DFT results

Compound  Functional  Remark  Result
monoclinic niobium triselenide (001)/perovskite Ti$_3$AlC(110) stack  r²SCAN+rVV10  -  work of separation W$_{sep}$ 3.51 J/m^2; minimum interfacial distance 2.44 Å; contact potential difference Φ(film) − Φ(substrate) 1.21 eV
cubic hafnium nitride (100)/stannite Cu$_2$CdSnTe$_4$(001) stack  r²SCAN+rVV10  this method failed a lab check: work of separation  work of separation W$_{sep}$ 1.52 J/m^2